Calculated properties

Calculations on Cr5 Cs1 Se8 (C2/m) with r²SCAN yield an electron effective mass of 1.35 m_0.